Computed values

formula & system & functional & remark & result \\
\hline
clean GaAs(110) & reaction CCl4(g) → CCl3* + Cl* (dissociative adsorption; CCl3 goes to the As atom and Cl to the Ga atom) at two top atoms that face each other across a trough (bare Ga and bare As), 1.35 nm² cell & HSE06-D3(BJ)//r²SCAN+rVV10 & r2SCAN+rVV10 missed its lab check on barriers; its electronic state is in doubt; the path was followed in a higher electronic state & Ea (relative to the adsorbed state) 0.72 eV; saddle-point energy relative to the separated reactants 0.15 eV; reverse barrier 1.82 eV; Ea,overall (largest energy increase from any state to a later one) 0.72 eV \\
α-cristobalite SiO₂(101) surface with 4.9 single silanol groups/nm² & reaction O-GaEt2* + H2 → O-GaHEt* + C2H6 (co-reactant's ligand exchange; following O-H* + GaEt3 → O-GaEt2* + C2H6; the grafted Ga is bonded to one O and one OH of the surface), 1.63 nm² supercell & HSE06-D3(BJ)//r²SCAN+rVV10 with a ωB97M-V cluster correction & r2SCAN+rVV10 missed its lab check on barriers & forward barrier from the adsorbed state 2.02 eV; relative energy of the TS (separated reactants = 0) 1.93 eV; reverse activation barrier Ea,r with respect to the adsorbed products 2.62 eV; overall barrier for reaction and desorption, taken as the largest uphill energy difference from any earlier to any later state 2.02 eV \\
dimer-reconstructed (100) face of Si₀.₅Ge₀.₅ with OH bound to each dimer's silicon atom and H to its germanium partner, alternating sides along the row & etch step (*GeH)(*Si)2Si(OH) + HF(g) + HF(g) → (*GeH)(*Si)2SiF + HF(g) + H2O(g) (HF replacing OH, with a second HF as the proton's relay), Si site, nearest neighbors before the step: O 1.66 Å, Si 2.35 Å, Si 2.36 Å, Ge 2.47 Å, bond broken: 1.66 Å, cell area: 1.22 nm² & rev-vdW-DF2//r²SCAN+rVV10 & r2SCAN+rVV10 missed its lab check on barriers; one random arrangement of the alloy & forward barrier from the adsorbed state 0.86 eV; relative TS energy (separated reactants = 0) -0.53 eV; reverse activation barrier with respect to the adsorbed final state 0.62 eV; overall reaction barrier, taken as the greatest climb from any state to a later one on the energy profile including desorption 1.01 eV \\
hydroxylated bixbyite Y₂O₃(111) surface with a bridging OH density of 3.1 nm⁻² & reaction O-H* + Y(MeCp)3 → O-Y(MeCp)2* + MeCpH (first ligand exchange), 1.94 nm² surface cell & r²SCAN+rVV10 & this method missed its lab check on barriers; a higher saddle may lie on the way & Ea (relative to the adsorbed state) 1.11 eV; saddle-point energy relative to the separated reactants -0.52 eV; Eb,rev referenced to the adsorbed products 0.58 eV \\
vitreous SrTiO₃ & reaction Ti-O + NH3 → Ti-NH2 + H-O of one molecule with one Ti-O bond, single representative site, bond length 1.78 Å, nearest neighbors 4 O for the attacked Ti and 1 Ti and 3 Sr for the leaving O, whose other bonds lie at 99°, 108° and 133° to the breaking bond & r²SCAN on r²SCAN+rVV10 geometries & barely checked against measurements; a learned potential made the glass; other bonds change too; probably about 0.2 eV too low, to judge by coupled cluster on molecules; the search is unsure in glasses with a metal; includes the molecule's move from another atom, where it may react more easily; the attacked bond doesn't fully break & energy barrier relative to the most stable pre-reaction complex at the bond 1.57 eV \\
otherwise clean InAs(110) & reaction CH3* + H* → CH4(g) (recombinative desorption) at two top atoms that face each other across a trough (In-CH3 and As-H), 1.57 nm² cell & r²SCAN+rVV10 & this method missed its lab check on barriers & activation energy barrier (Ea) 0.90 eV; Eb,rev referenced to the adsorbed products 1.90 eV \\
Si(100)-(2×1), with one F on each dimer atom & etch step (*O)(*Si)(*SiF)SiF + HF(g) → (*O)(*Si)SiF2 + *SiHF (HF breaking the Si-Si dimer bond; O inserted in one of its back bonds), 1.18 nm² cell & RPBE//r²SCAN+rVV10 & r2SCAN+rVV10 missed its lab check on barriers & forward barrier from the adsorbed state 1.49 eV \\
bare Pt(111) surface & reaction N2H4 → NH2* + NH2* (dissociative adsorption), 1.07 nm² surface cell & r²SCAN+rVV10 & this method missed its lab check on barriers; a structure isn't fully relaxed; its electronic state is in doubt & Ea (relative to the adsorbed state) 0.71 eV; saddle-point energy relative to the separated reactants -1.00 eV \\
hydroxylated bixbyite In₂O₃(111) bearing 3.4 bridging OH groups per nm² & reaction O-H* + SiH2Cl2 → O-SiH2Cl* + HCl (first ligand exchange), 1.78 nm² supercell & RPBE//r²SCAN+rVV10 & r2SCAN+rVV10 missed its lab check on barriers; a higher saddle may lie on the way; the saddle covers only part of the step & forward barrier from the adsorbed state 0.74 eV; relative energy of the TS (separated reactants = 0) 0.39 eV \\
otherwise clean Ge(001)-2×1, strained by −1.5% in its plane & reaction SiH2Cl* → SiH2* + Cl* (decomposition of an adsorbed fragment; the group's Cl moves to a surface Ge atom that is three or more bonds from its site, and its Si atom bonds to a surface Ge atom that is two bonds from its site) at the two atoms of one dimer (Ge-SiH2Cl and Ge-Cl), 2.48 nm² cell & rev-vdW-DF2//r²SCAN+rVV10 & r2SCAN+rVV10 missed its lab check on barriers; a state with two lone dangling bonds may have a lower, spin-polarized form; the reference surface relaxed to a lower form & activation energy barrier (Ea) 1.01 eV; reverse barrier 0.36 eV \\
hydroxylated α-Al₂O₃(0001) slab carrying 15.3 bridging OH groups per square nanometre & reaction O-H* + TiI4 → O-TiI3* + HI (first ligand exchange), 1.37 nm² supercell & HSE06-D3(BJ)//r²SCAN+rVV10 & r2SCAN+rVV10 missed its lab check on barriers; a higher saddle may lie on the way & forward barrier from the adsorbed state 1.71 eV; relative energy of the TS (separated reactants = 0) -0.59 eV; ΔE‡_rev (from an intermediate) 1.56 eV; overall barrier for reaction and desorption, taken as the largest uphill energy difference from any earlier to any later state 1.71 eV \\
hexagonal La₂O₃(0001) with no adsorbates & etch step HCl(g) → Cl (on 2 La) + H (on 1 O), with the surface's La-O formed (HCl splitting its H-Cl bond, starting over La and O), 1.20 nm² surface cell & r²SCAN+rVV10 & not checked against measurements; no saddle was found & energy barrier measured from the path's initial state 0.00 eV \\
β-Si₃N₄(0001) with mixed NH₂ (6.0 per nm²) and NH (6.0 per nm²) termination & reaction Ni(CO)4 → Ni(CO)3* + CO (neutral ligand's displacement), 1.50 nm² surface cell & r²SCAN+rVV10 & not checked against measurements & Ea (relative to the adsorbed state) 1.18 eV; saddle-point energy relative to the separated reactants 0.76 eV; Eb,rev referenced to the adsorbed products 0.40 eV; energetic span of the reaction path, desorption included (largest rise from any state to a later one) 1.18 eV \\
bare Nb(110) surface & reaction ZnEt2 → ZnEt* + Et* (dissociative adsorption), 1.23 nm² surface cell & r²SCAN+rVV10 & this method missed its lab check on barriers & Ea (relative to the adsorbed state) 0.05 eV; saddle-point energy relative to the separated reactants -1.76 eV; reverse barrier 1.09 eV \\
fluorinated wurtzite ZnO(101̄0) with 11.9 F/nm² & ligand transfer F* + CH3COOH → CH3COO* + HF, which hands CH3COO to a top Zn atom (originally bonded to 4 F and 1 O), 1.34 nm² surface cell & HSE06-D3(BJ)//r²SCAN+rVV10 & r2SCAN+rVV10 missed its lab check on barriers; a lower path may exist; the surface is metastable, as it has a lower form & activation energy Ea, referenced to the adsorbed state 0.55 eV; transition-state energy vs. reactants at infinite separation -0.55 eV; reverse barrier height referenced to the adsorbed products 0.14 eV; effective barrier including desorption, defined as the largest rise from any state to a later state 0.84 eV \\
hydroxylated m-HfO₂(1̄11) with 2.3 terminal and 2.3 bridging OH groups per nm² & reaction O-GaEt2* + H2O → O-GaEt(OH)* + C2H6 (co-reactant's ligand exchange; following O-H* + GaEt3 → O-GaEt2* + C2H6; the grafted Ga is bonded to one O and one OH of the surface), 1.31 nm² surface cell & ωB97M-V//r²SCAN+rVV10 & r2SCAN+rVV10 missed its lab check on barriers; a higher saddle may lie on the way; the barrier may be largely the molecule's release from another site; the saddle covers only a later part of the step & Ea (relative to the adsorbed state) 1.55 eV; saddle-point energy relative to the separated reactants 0.14 eV \\
fluorosilicate glass (SiOF) with 7% F (modelled as Si36F8O68) & reaction Si-O + HBr → Si-Br + H-O of one molecule with one Si-O bond, at the bond with the lowest transition state found & r²SCAN+rVV10 & barely checked against measurements; the glass is a bond-switching model; probably about 0.2 eV too low, to judge by coupled cluster on molecules & energy barrier relative to the most stable pre-reaction complex at the bond 1.33 eV \\
rutile TiO₂(110), clean surface & reaction ZnEt2 → ZnEt* + Et* (dissociative adsorption), 1.15 nm² surface cell & HSE06-D3(BJ)//r²SCAN+rVV10 & r2SCAN+rVV10 missed its lab check on barriers; sensitive to the slab's thickness & Ea (relative to the adsorbed state) 0.23 eV; saddle-point energy relative to the separated reactants -0.90 eV; reverse barrier 0.76 eV; Ea,overall (largest energy increase from any state to a later one) 0.23 eV \\
vitreous Si₂N₂O & reaction Si-O + H2S → Si-SH + H-O of one molecule with one Si-O bond, attack on Si bonded to 1 O and 3 N, cleaving one typical 1.61 Å bond to O that bridges 2 Si at 163° & r²SCAN on r²SCAN+rVV10 geometries & barely checked against measurements; a learned potential made the glass; other bonds change too; probably about 0.2 eV too low, to judge by coupled cluster on molecules; the highest of 2 saddles; includes the molecule's move from another atom, where it may react more easily; a higher saddle may lie on the way & energy barrier relative to the most stable pre-reaction complex at the bond 2.61 eV \\
vitreous Zr₂Al₂O₇ & reaction Zr-O + NH3 → Zr-NH2 + H-O of one molecule with one Zr-O bond, one 2.03 Å target bond screened for a low TS and a low product, attacked Zr coordinated by 7 O, leaving O coordinated by 1 Al and 2 Zr at 104° and 129° to the bond & rev-vdW-DF2 on r²SCAN+rVV10 geometries & barely checked against measurements; a learned potential made the glass; other bonds change too; probably about 0.2 eV too low, to judge by coupled cluster on molecules; the search is unsure in glasses with a metal; includes the molecule's move from another atom, where it may react more easily; the attacked bond doesn't fully break & energy barrier relative to the most stable pre-reaction complex at the bond 1.40 eV \\
AlN(10-10), with one NH2 on each top Al and one H on each top N & reaction N-H* + N-Ta(NH2)4* → (N)2Ta(NH2)3* + NH3 (condensation; following N-H* + TaCl5 → N-TaCl4* + HCl and then N-TaCl4* + NH3 → N-TaCl3(NH2)* + HCl and then N-TaCl3(NH2)* + NH3 → N-TaCl2(NH2)2* + HCl and then N-TaCl2(NH2)2* + NH3 → N-TaCl(NH2)3* + HCl and then N-TaCl(NH2)3* + NH3 → N-Ta(NH2)4* + HCl; the grafted Ta is bonded to one N of the surface), 0.93 nm² cell & r²SCAN+rVV10 & not checked against measurements; a surface group had already gained or lost an atom, unlike in the equation; the starting fragment isn't quite the equation's & Ea from an intermediate 0.54 eV; backward barrier from an intermediate 0.52 eV \\
LiF (100) & ligand transfer F* + Zn(acac)2 → acac* + ZnF(acac), which hands acac to a top Li atom (originally bonded to 5 F), 1.18 nm² surface cell & HSE06-D3(BJ)//r²SCAN+rVV10 & r2SCAN+rVV10 missed its lab check on barriers; a higher saddle may lie on the way; crowded by its periodic images; no saddle was found; the ligand ends on another atom & activation energy Ea, referenced to the adsorbed state 2.92 eV; effective barrier including desorption, defined as the largest rise from any state to a later state 2.92 eV \\
hydroxylated (001) surface of monoclinic ZrO₂, bearing 7.5 bridging OH groups per square nanometre & reaction O-H* + Ta(NMe2)5 → O-Ta(NMe2)4* + HNMe2 (first ligand exchange), 1.07 nm² surface cell & ωB97M-V//r²SCAN+rVV10 & r2SCAN+rVV10 missed its lab check on barriers; crowded by its periodic images & Ea (relative to the adsorbed state) 0.19 eV; saddle-point energy relative to the separated reactants -1.12 eV; Eb,rev referenced to the adsorbed products 0.73 eV \\
α-AlF₃(011̄2) at its fivefold-coordinated site & ligand transfer F* + In(CH3)3 → CH3* + InF(CH3)2, which hands CH3 to a top Al atom (originally bonded to 5 F), 1.92 nm² surface cell & rev-vdW-DF2//r²SCAN+rVV10 & r2SCAN+rVV10 missed its lab check on barriers; a lower path may exist & activation energy Ea, referenced to the adsorbed state 0.57 eV; transition-state energy vs. reactants at infinite separation -1.02 eV; reverse barrier height referenced to the adsorbed products -0.01 eV; effective barrier including desorption, defined as the largest rise from any state to a later state 2.98 eV \\